{"formula": "O atom in an interstitial position near the boundary between orthorhombic Hf0.5Zr0.5O2(100) and amorphous SiO2", "case": "5.6 Å into the orthorhombic Hf0.5Zr0.5O2 from interface 2, bonded to 2 Hf + 1 O at charge 0, bonded to 2 Hf + 1 Zr at charge -2", "xc": "DFT-r2SCAN", "remark": "one site in one model; the same calculation in HSE06 missed its lab check", "U_eff = E(q+1) + E(q−1) − 2E(q) at q = -1 [eV]": -0.74}
{"formula": "amorphous indium gallium zinc oxide with an atomic ratio of In:Ga:Zn = 2:1:1", "case": "O atom (of a hydroxyl; neighbours In at 2.10 Å (which has 5 O), In at 2.17 Å (5 O), In at 2.27 Å (6 O); H at 0.997 Å; 1.0 Å from the defect) at interstitial H (charge +1; as a hydroxyl; nearest metals In at 2.4 Å, In at 2.5 Å, Ga at 2.6 Å, In at 2.8 Å and In at 3.0 Å)", "xc": "LAK with a full core hole on r²SCAN geometries", "remark": "such values missed their lab check; a learned potential made the glass", "O K-edge NEXAFS onset shift referenced to the same atom without the defect [eV]": 2.32, "shift in the center of gravity of the O K-edge absorption relative to the same atom without the defect [eV]": 1.06}
{"formula": "aqueous conversion of [Hf(C6H4NO2)(OH)(H2O)5]²⁺ (dodecahedral, singlet, ligand bound by 1 carboxyl O and 1 ring N) to [Hf(C6H5NO2)(OH)2(H2O)3]²⁺ (octahedral, singlet, ligand bound by 1 carboxyl O, protonated at ring N)", "case": "balanced by liquid water; ligand, in any protonation state: picolinate", "xc": "LC-ωPBE-D3(BJ)/SMD//B3LYP-D4 with no outer waters", "remark": "not checked against measurements", "standard Gibbs energy change at 25 °C [kJ/mol]": -3.9}
{"formula": "amorphous In-Ga-Zn oxide (In:Ga:Zn = 3:2:1)", "case": "O atom (bonded to 1 In and 2 Ga at 1.81 to 2.10 Å), defect-free, quenched sample 3", "xc": "HSE06 on r²SCAN geometries", "remark": "such values missed their lab check; a learned potential made the glass", "¹⁷O quadrupolar coupling constant C_Q [MHz]": 5.68}
{"formula": "bond-breaking step NH3* → NH2* + H* on bromine-precovered molybdenum (321), 7.2 Br nm⁻²", "case": "surface cell area 1.11 nm²", "xc": "rev-vdW-DF2", "remark": "this method missed its lab check on clean surfaces' barriers; any barrier to entering the layer is left out", "Ea,app (from the gas-phase reactant) [eV]": -0.20}
{"formula": "(0001)-oriented β-Si3N4 with surface concentrations of 6.0 × 10¹⁴ OH/cm² and 6.0 × 10¹⁴ NH/cm²", "case": "N atom (in C11H24HfN3; bonded to 2 C and Hf; N-C 1.45 Å, N-Hf 2.03 Å) of reacted HfCp(NMe2)3 (turned into C11H24HfN3 (with H from the slab, on O)), θ = 0.67 nm⁻²", "xc": "r²SCAN ΔSCF on r²SCAN+rVV10 geometries", "remark": "not checked against measurements; the surface is metastable, as it has a lower form; other products may be lower", "core-level shift of N 1s, referenced to N bonded to 2 C and Hf in isolated HfCp(NMe2)3, mean of 3 such atoms [eV]": 0.05, "initial state contribution to the N 1s XPS shift relative to N bonded to 2 C and Hf in HfCp(NMe2)3 vapour, mean of 3 such atoms [eV]": 0.92, "ΔBE_FS(N 1s) vs. N bonded to 2 C and Hf in gas-phase CpHf(NMe2)3, averaged over 3 such atoms [eV]": -0.87}
{"formula": "α-alumina", "sg": "R-3c", "case": "migration of the Mn interstitial, path: the lowest for long-range travel within one plane, charge +1", "xc": "DFT-r2SCAN", "remark": "a change of spin could lower the barrier; a rival form or path lies close; not checked against measurements", "ΔVm (> 0 if the migration barrier rises under compression) [Å3]": 8.7}
{"formula": "α-cristobalite SiO2(101) with a single-silanol density of 4.9 nm⁻²", "case": "band of the O-H stretch of hydrogen-bonded OH bonded to Si (the lower in wavenumber of 2 such; one mode per cell) at the reacting site after the step O-H* + SiMe3(NC4H8) → O-SiMe2(NC4H8)* + CH4, cell area 1.6 nm²", "xc": "DFT-PBEsol", "remark": "not checked against measurements; the product may have lower forms", "integrated IR absorption intensity per cell, polarised along the surface normal [km/mol]": 1400}
{"formula": "amorphous indium gallium zinc oxide with an atomic ratio of In:Ga:Zn = 1:3:6", "case": "Ga atom (bonded to 4 O at 1.79 to 1.92 Å), quenched sample no. 8, free of defects", "xc": "HSE06 on r²SCAN geometries", "remark": "such values missed their lab check; a learned potential made the glass", "gallium-71 quadrupolar coupling C_Q [MHz]": 16.6}
{"formula": "amorphous In-Ga-Zn oxide (In:Ga:Zn = 5:1:6)", "case": "In atom (bonded to 5 O; to 6 O without the defect; 2.39 Å from the defect) at an O vacancy (charge 0; the missing O was bonded to 2 In and 2 Zn; nearest metals In at 1.7 Å, Zn at 1.7 Å, In at 2.4 Å, Zn at 2.7 Å and Zn at 3.1 Å)", "xc": "DFT-r2SCAN", "remark": "such values missed their lab check, which had only other elements; a learned potential made the glass; the sign means little, as η is near 1", "¹¹⁵In NMR quadrupolar coupling parameter C_Q [MHz]": -181, "EFG tensor asymmetry": 1}
{"formula": "SiC (silicon carbide)", "sg": "P63mc", "case": "interstitial aluminum at the basal 30° Shockley partial with an carbon core, 4H polytype, Burgers vector 1/3⟨1-100⟩, line along ⟨11-20⟩, glide plane (0001), core structure: glide set, with its core atoms paired along the line, one defect per 12.3 Å of line", "xc": "DFT-r2SCAN", "remark": "this method missed its lab check in Si", "binding energy to the dislocation (positive = attractive) for a mid-gap Fermi level, charge state +1 at the core and +3 in the bulk [eV]": 4.74, "defect–dislocation binding energy for q = +1, positive for attraction [eV]": 5.65}
{"formula": "gaseous Ti(OMe)4(OMe2)", "case": "name: (dimethyl ether)tetramethoxotitanium", "xc": "ωB97M-V without VV10//ωB97X-D3(BJ)", "dipole moment [D]": 1.36}
{"formula": "amorphous indium gallium zinc oxide with an atomic ratio of In:Ga:Zn = 4:1:1", "case": "O atom (bonded to 3 In at 2.06 to 2.10 Å), quenched sample no. 6, free of defects", "xc": "HSE06 on r²SCAN geometries", "remark": "such values missed their lab check; a learned potential made the glass", "¹⁷O quadrupolar coupling constant C_Q [MHz]": 5.24}
{"formula": "additional N atom in a-TiN", "case": "ensemble average over cells, no zero-point contribution", "xc": "DFT-r2SCAN", "remark": "not checked against measurements; exchange with the host's own atoms wasn't searched, and may be easier; for H in metallic glasses such barriers are mostly above the measured ones; a learned potential made the glass", "activation energy for permeation per atom relative to N2 gas [eV]": 1.25}
{"formula": "Al2SbAs", "sg": "P-4m2", "case": "Bi-for-Sb substitution, ordered alloy, at the chemical-potential limit that minimizes the defect formation energy, μ_Bi = 0 eV and μ_Sb = -0.48 eV referenced to the elements", "xc": "r²SCAN+rVV10 with HSE06 band edges", "remark": "not checked against measurements", "ΔEf(q = 0) with the Fermi energy at the VBM [eV]": 0.17, "ΔHf (EF = E_VBM + Eg/2) [eV]": 0.17}
{"formula": "O vacancy with 2 N in place of 2 O beside it near the interface of amorphous HfO2 on monolayer WS2", "case": "1.1 Å from interface 1 on the amorphous HfO2 side", "xc": "HSE06+D3(BJ)", "remark": "one site in one model", "net magnetic moment (spin only) in charge state +1 [μ_B]": 1, "Hirshfeld spin population of the most spin-polarized atom, N, charge state +1 [μ_B]": 0.72}